Calculated properties

DFT-PBEsol predicts that nitrogen diffusion along the (11-21)[1-100] symmetric tilt grain boundary in hexagonal close-packed ruthenium (remark: the same calculation in r2SCAN missed its lab check) has a segregation energy, E_seg, with respect to the most stable bulk site in Ru (negative for attraction) of -0.53 eV.
RPBE//rev-vdW-DF2 predicts that N adlayer on the Rh(211) surface (supercell area of 1.07 nm²) (remark: the surface itself rearranges) has an adsorbate formation energy averaged over the layer, 9.4 nm⁻², with the chemical potential set by N2(g) of 0.33 eV, an adsorbate formation energy averaged over the layer, 13.1 nm⁻², with the chemical potential set by N2(g) of 0.72 eV and an adsorbate formation energy averaged over the layer, 18.7 nm⁻², with the chemical potential set by N2(g) of 1.19 eV.